Computed values

* LaPdCuAs2 (space group I-4m2): r2SCAN meta-GGA Drude plasma frequency 3.95 eV, root-mean-square Fermi velocity 4.76 ×10⁵ m/s, ρ_0λ product 16.2 ×10⁻¹⁶ Ω m², lowest Drude plasma frequency 3.72 eV, maximum plasma frequency 4.37 eV, ρλ along the most favorable axis 12.9 ×10⁻¹⁶ Ω m²
* La4AlSnO (space group Cmcm): r2SCAN meta-GGA net spin moment 0.08 Bohr magnetons per atom
* Ag6HgF8 (space group R-3): HSE06 hybrid DFT calculated band gap 1.60 eV
* AuGaSn2 (space group R3m), 119Sn Mössbauer spectrum: r2SCAN meta-GGA mean isomer shift δ with respect to CaSnO3 or SnO2 2.42 mm/s
* TiTaN2 (space group P4/mmm): r2SCAN meta-GGA reflectance (λ = 450 nm) 76 %, reflectance (λ = 550 nm) 87 %, reflectance (λ = 633 nm) 92 %, reflectance (λ = 650 nm) 92 %
* Hf5ZnSb3 (space group P6_3/mcm): r2SCAN meta-GGA (remark: metallic, and in good metals electrons carry most of the heat) electronic contribution to the thermal conductivity at 300 K (Wiedemann–Franz law) 15 W m⁻¹ K⁻¹, Pugh's ductility index (B/G) 1.74, longitudinal acoustic velocity 4.35 km/s, sound velocity v_T (shear mode) 2.48 km/s, average speed of sound 2.76 km/s, Debye temperature 302 K, minimum lattice thermal conductivity 0.70 W m⁻¹ K⁻¹
* Y2Pd4Ga3Sn (space group P-4m2): r2SCAN meta-GGA interband contribution to ε_2 at 0.5 eV 73, interband contribution to ε_2 at 0.75 eV 50, interband contribution to ε_2 at 1 eV 38, interband contribution to ε_2 at 1.25 eV 27, interband contribution to ε_2 at 1.5 eV 20, interband contribution to ε_2 at 2 eV 12
* Zr6TiSb2 (space group P-62m): r2SCAN meta-GGA 4d-projected electron count per Zr site in the occupied bands 3.1, DOS-weighted average of E − E_F over occupied Zr 4d states -1.64 eV, 3d-projected electron count per Ti site in the occupied bands 3.0, DOS-weighted average of E − E_F over occupied Ti 3d states -1.34 eV, 5s-projected electron count per Sb site in the occupied bands 1.5, DOS-weighted average of E − E_F over occupied Sb 5s states -10.29 eV
* SrTi3Bi4 (space group Fmmm): r²SCAN+rVV10 3d-projected electron count per Ti site in the occupied bands 3.0, DOS-weighted average of E − E_F over occupied Ti 3d states -1.33 eV, 6s-projected electron count per Bi site in the occupied bands 1.8, DOS-weighted average of E − E_F over occupied Bi 6s states -11.05 eV, 6p-projected electron count per Bi site in the occupied bands 3.8, DOS-weighted average of E − E_F over occupied Bi 6p states -2.72 eV
* Cs3NaTh2Se6 (space group C2/m): r²SCAN+rVV10 5p-projected electron count per Cs site in the occupied bands 6.0, centre of gravity of the occupied Cs 5p states with respect to the top of the valence band -7.78 eV, 6d-projected electron count per Th site in the occupied bands 2.3, 5f-projected electron count per Th site in the occupied bands 0.6, centre of gravity of the occupied Th 5f states with respect to the top of the valence band -0.49 eV, 4p-projected electron count per Se site in the occupied bands 4.9
* HfTa3C4 (space group Pm-3m): r2SCAN meta-GGA 5d-projected electron count per Hf site in the occupied bands 2.9, 5d-projected electron count per Ta site in the occupied bands 3.6, 2p-projected electron count per C site in the occupied bands 3.4, DOS-weighted average of E − E_F over occupied C 2p states -4.64 eV
* MgTi3Zn4 (space group Pmmm): r2SCAN meta-GGA Drude plasma frequency 2.21 eV, root-mean-square Fermi velocity 2.87 ×10⁵ m/s, ρ_0λ product 31.2 ×10⁻¹⁶ Ω m², lowest Drude plasma frequency 1.41 eV, maximum plasma frequency 3.26 eV, ρλ along the most favorable axis 15.2 ×10⁻¹⁶ Ω m²